Simulation summary

When In2CuAg (Pm) is calculated with PBEsol, the density of states within about 0.2 eV of the Fermi level is 0.340 states/eV per atom.

When Ga₂Ge₂O₇ (C2/m) is calculated with HSE06, the computed smallest direct gap is 4.597 eV.

When SnBi4S7 (P-3m1) is calculated with rVV10 (remark: without LO-TO splitting), the highest zone-center phonon frequency is 249 cm-1.

We ran HSE06 on Tl₂CsRbBrCl₃ (Pm) and found that its computed band gap is 4.20 eV.

When Ag2ZnPbS4 (I-4) is calculated with HISS, the mean electron effective mass is 0.18 m_e.

We ran r2SCAN on Sr2CoAuP2 (P-6m2) (remark: doubtful) and found that its spin polarisation near the Fermi level is -75.42 % and its largest spin moment on one atom is 1.616 μB.

We ran HSEsol+SOC on Pt6Al2B (Fm-3m) (on the lattice of Rh6Al2B) and found that its computed band gap is 0.00 eV.

When RhY₃Mg₃Si₂ (P6̄2m) is calculated with r2SCAN, the phonon-limited resistivity at 300 K is 40.5 μΩ cm.